DFT results

| crystal | space group | system | functional | computed band gap Eg [eV] |
|---|---|---|---|---|
| CrO2 | R3m | - | HSE06+D3(BJ) | 0.62 |
| Bi1 I1 Sr2 | R-3m | - | GW (G₀W₀@HSE06) | 2.00 |
| ordered Hf0.75Ti0.25O2 | Pmmm | 3 GPa | HSE | 3.12 |
| Au1 O2 Rh1 | R-3m | - | BLYP | 0.40 |